First-principles data

## zinc-blende InBi
r²SCAN+rVV10 results
magnetic moment: 0.00 μB per atom

## Ba2PtH6 [Cmce]
an optimally tuned hybrid (PBE-based, with a spin-orbit correction) results
theoretical E_g,dir − E_g,fund (OT hybrid functional): 0.01 eV

## MgCdSe2 [Pmn21], light: 450, lifetime: 1, gap: HSE06, bands: semilocal, hole mobility: 10
a device simulation on DFT inputs results
remark: with an input set by hand
hole mobility μ_p in the solar cell: 10.0 cm² V⁻¹ s⁻¹

## InAlO3 [P63/mmc]
HSE results
theoretical band gap: 4.11 eV

## (100) Y2Ir2Si surface [C2/c]
r²SCAN results
work function φ: 3.34 eV

## chalcopyrite ZnGeP2
r²SCAN results
energy released on O2 uptake: 6.27 eV per molecule
gravimetric O2 uptake in the first step: 48.0 %

## SrCuF4 [I4/mcm]
r²SCAN+U results
magnetic moment: 0.00 μB per atom

## Sc3InS6 [R3]
r²SCAN+rVV10 results
density: 3.45 g/cm³
E_hull (compound itself excluded from the hull): 41 meV atom⁻¹
atomization energy per atom: 5.19 eV/atom

## (100) KNaZn3O4 surface [Cm]
r²SCAN results
surface energy σ: 0.70 J m-2

## CuMnO2 [C2/m]
spin-polarised G₀W₀@HSE06 results
E(lowest unoccupied d) − E_CBM (G₀W₀/HSE06): 0.00 eV

## MgSn2O5 [C2/c]
the RPA on formation and cohesion (on r²SCAN's orbitals) results
atomisation energy per atom within the random phase approximation (RPA): 4.71 eV/atom

## CuPt-type In0.5Ga0.5P
G₀W₀@r²SCAN (with r²SCAN's spin-orbit coupling added) results
theoretical lowest direct G₀W₀ quasiparticle gap including SOC: 1.61 eV
theoretical minimum direct gap minus fundamental gap from G0W0 with spin-orbit coupling: 0.00 eV

## LiMgAlF6 [P321]
r²SCAN+rVV10 results
V/N: 9.8 Å^3/atom

## Ni5O8 [R-3m], (01-12) surface
r²SCAN+U results
remark: may be polar
surface energy σ: 1.28 J m-2

## (10-12) ordered Zr0.25Ti0.75 surface [P63/mmc]
r²SCAN results
work function φ: 3.58 eV

## MgIn2SnN4 [I-42m]
the RPA on formation and cohesion (on r²SCAN's orbitals) results
atomisation energy per atom within the random phase approximation (RPA): 3.84 eV/atom